Computed values

Task: estimate the DD-PBE0 on HSE06 geometries result for a Zn-for-Ga substitution next to a Si-for-Ga substitution in beta-Ga₂O₃ (charge +1, spin 1/2, on the Ga site with 4 O at a mean 1.84 Å and the Ga site with 4 O at a mean 1.84 Å, about C1 symmetry, nucleus: Ga with 6 O at 1.93 to 2.07 Å, 2.03 Å from the atom with the most spin) (remark: the isotropic part lacks core polarization).
Answer: Fermi contact term for ⁶⁹Ga -48.7 MHz and anisotropic part (A∥ − a_iso)/2 of the ⁶⁹Ga hyperfine interaction -0.18 MHz

Task: estimate the PBEsol on HSE06 geometries result for a W-for-In substitution next to a Li-for-Zn substitution in InGaZnO₄ in P2/m (Ga and Zn ordered in rows, charge 0, spin 1, on the In site with 6 O at a mean 2.19 Å, about C1 symmetry, nucleus: Ga with 5 O at 1.84 to 2.17 Å, 3.59 Å from the atom with the most spin) (remark: sensitive to the k-mesh; rough, as it's sensitive to the k-mesh; the isotropic part lacks core polarization).
Answer: Fermi contact term for ⁶⁹Ga 7.51 MHz and anisotropic part (A∥ − a_iso)/2 of the ⁶⁹Ga hyperfine interaction 0.58 MHz